r²SCAN+rVV10 predicts that TlAlS2 [C2/c] has a lowest optical phonon frequency ω_opt(Γ) of 18 1/cm and an ω_max(Γ) with LO–TO splitting of 509 1/cm. r²SCAN+rVV10, averaged at 300 K predicts that NaSeH [#160] has an average hole effective mass of 1.09 m_0. r2SCAN meta-GGA predicts that B2S3-I has a net magnetization of 0.00 Bohr magnetons per atom. G0W0 with spin-orbit coupling predicts that Na2SnP2 [#36] has a calculated bandgap energy of 1.10 eV. r²SCAN+rVV10 predicts that SiBr2 [#63] has a calculated bandgap energy of 1.94 eV. r²SCAN+rVV10, for the best-conducting or the mean polarisation gives Ca3Mg2Au2Te2 [#166] a lowest plasmon energy (best-conducting or mean polarization) of 12.12 eV. r²SCAN+rVV10 predicts that Ac3ZrSb3Te2 [#193] has a formation enthalpy of -1.40 eV atom⁻¹. r2SCAN meta-GGA predicts that Na2BaO2 [P-3m1] has a r2SCAN starting-point direct band gap of 3.62 eV. r²SCAN+rVV10 predicts that ThSe2 [#62] (remark: without LO-TO splitting) has a highest phonon wavenumber at q = 0 (without LO–TO splitting) of 204 1/cm. PBE0 predicts that RbHTeO3 [#1] has a mean atomic volume of 19.5 Å³ per atom. DFT (PBEsol) predicts that NaYPd2Sb2 [#194] has a formation enthalpy of -0.73 eV atom⁻¹. r2SCAN meta-GGA gives GaAlV2O8 [#8] (window: 50 200) a wavenumber of the most intense infrared band in the 50–200 cm⁻¹ region of 159 1/cm, a band strength A of the most intense infrared absorption within 50–200 cm⁻¹ of 1418 km/mol per formula unit, a volume-normalized sum of IR mode intensities from 50 to 200 cm⁻¹ of 13.06 km/mol per Å³, an intensity of the strongest IR band in the 50–200 cm⁻¹ region relative to the total IR intensity at all frequencies of 8 % and an ω_max(Γ) without LO-TO splitting of 974 1/cm. r²SCAN+rVV10 predicts that ordered BaSe1.5S0.5 [#42] has a mean atomic volume of 30.2 Å³ per atom. a learned potential, on a structure that the potential relaxed and DFT didn't predicts that ScTcC2 [#166] has a MLIP-relaxed volume (no DFT relaxation) of 10.65 Å³ per atom, an energy of formation ΔEf from a machine-learned interatomic potential at the geometry optimized with that potential rather than DFT of -0.238 eV atom⁻¹ and a ML-potential decomposition energy (negative if stable, structure relaxed by the potential and not by DFT) of 184 meV atom⁻¹. r2SCAN meta-GGA predicts that Sc3Mg [P63/mmc] has a D_calc of 2.72 g/cm³, an atomization energy per atom of 3.44 eV atom⁻¹ and a N(EF) of 1.212 per eV per atom. PBEsol, harmonic gives Ti2SiC MAX phase (element: Si) a 1D u_rms (Si, 298 K, PBEsol) of 0.090 Å. phonons alone in r²SCAN, at 300 K gives Zr2SnC MAX phase [#194] an electron MFP at 300 K from r²SCAN of 9.1 nm. PBEsol, quasi-harmonic to first order gives PdAg5HgIn [P4/mmm] a mean linear thermal expansivity at 300 K calculated with the PBEsol functional of 18.5 10⁻⁶/K, an average Grüneisen parameter at 300 K (PBEsol) of 2.73 and a (∂P/∂T)_V at 300 K from PBEsol of 6.45 MPa/K. DFT (PBEsol) gives M-fergusonite SmNbO4 an average linear CTE at 300 K from full quasi-harmonic PBEsol calculations of 10.7 10⁻⁶/K and a PBEsol share of the thermal expansion from γ > 0 modes offset by γ < 0 modes at 300 K of 0.0 %. HSE06 with spin-orbit coupling where it matters predicts that SrAl2Te4 [I422] (carriers: electrons) has an electron band mass of 0.29 m_0. r²SCAN+rVV10 gives Bi2Sn3Se6 [C2/m] a D_calc of 6.53 g/cm³ and an atomization energy per atom of 3.30 eV atom⁻¹. Measurements on Bi2Sn3Se6 (orthorhombic) find a density of 6.883 g/cm³ (calculated from X-ray cell). r²SCAN, of the electrons alone, at long wavelengths predicts that Na2PdTeSe [Cmc21] has a RI of 2.876. r2SCAN meta-GGA gives VSb [Cmcm] a mean atomic volume of 21.0 Å³ per atom. r2SCAN meta-GGA predicts that Nb6Mo2C7 [#212] has an imaginary part of the interband dielectric function averaged over 800–2500 nm of 59.9, a volume-normalized absorption cross-section of a small spherical particle in water, averaged over λ = 700–1350 nm of 3.9 μm² per μm³ and a volume-normalized absorption cross-section of a small spherical particle in water, averaged over λ = 400–700 nm of 16.3 μm² per μm³.